AuPt2Sc (P4/mmm) by r²SCAN → interband ε2 (0.5 eV) 0.02, interband ε2 (0.75 eV) 0.82, interband ε2 (1 eV) 9.7, interband ε2 (1.25 eV) 20, interband ε2 (1.5 eV) 29, interband ε2 (2 eV) 49
SrMg2Ag2 (I4/mmm) by r²SCAN → interband ε2 (0.5 eV) 91, interband ε2 (0.75 eV) 38, interband ε2 (1 eV) 25, interband ε2 (1.25 eV) 18, interband ε2 (1.5 eV) 12, interband ε2 (2 eV) 4.6
Zn2Hf2C (R-3m) by r²SCAN → interband ε2 (3 eV) 14, interband ε2 (5 eV) 4.7
USc2NbC4 (P2/m) by r²SCAN → interband ε2 (0.5 eV) 7.7, interband ε2 (0.75 eV) 7.3, interband ε2 (1 eV) 11, interband ε2 (1.25 eV) 17, interband ε2 (1.5 eV) 17, interband ε2 (2 eV) 15
AuCuHf (I4mm) by r²SCAN → interband ε2 (0.5 eV) 20, interband ε2 (0.75 eV) 23, interband ε2 (1 eV) 26, interband ε2 (1.25 eV) 27, interband ε2 (1.5 eV) 22, interband ε2 (2 eV) 18
Ba2Zn3Ga4Al (P-4m2) by r²SCAN → interband ε2 (0.5 eV) 51, interband ε2 (0.75 eV) 24, interband ε2 (1 eV) 17, interband ε2 (1.25 eV) 17, interband ε2 (1.5 eV) 19, interband ε2 (2 eV) 20
Ru2Nb3Ta (Cmmm) by r²SCAN → interband ε2 (3 eV) 22, interband ε2 (5 eV) 17
Pt15PdMg4 (P4/mmm) by r²SCAN → interband ε2 (0.5 eV) 90, interband ε2 (0.75 eV) 82, interband ε2 (1 eV) 58, interband ε2 (1.25 eV) 39, interband ε2 (1.5 eV) 32, interband ε2 (2 eV) 21
YbIr (Pm-3m) by r²SCAN → interband ε2 (3 eV) 6.7, interband ε2 (5 eV) 10
In2Au4K (I4/mcm) by r²SCAN → interband ε2 (0.5 eV) 98, interband ε2 (0.75 eV) 37, interband ε2 (1 eV) 25, interband ε2 (1.25 eV) 15, interband ε2 (1.5 eV) 12, interband ε2 (2 eV) 13
AgFe4Nb (F-43m) by r²SCAN → interband ε2 (3 eV) 18, interband ε2 (5 eV) 8.8
GaMnSrP (P4/nmm) by r2SCAN+rVV10 → interband ε2 (0.5 eV) 25, interband ε2 (0.75 eV) 15, interband ε2 (1 eV) 11, interband ε2 (1.25 eV) 10, interband ε2 (1.5 eV) 9.8, interband ε2 (2 eV) 5.8